DFT results

TPSS predicts that Ti3TaNb2Mo3Al3 (Cmm2, orthorhombic) (remark: doubtful: it includes the strain energy of another functional's geometry) has an energy relative to the composition-weighted average of TiNbMoAl and TiTaMoAl in their P4mm forms of 0.266 meV per atom.